Formula, Symmetry, Functional, net magnetic moment μ [μB/atom]
ordered Mg0.5Hg0.5Se, I-42d, r²SCAN, 0.00
AuBe2, Fd-3m, r²SCAN, 0.00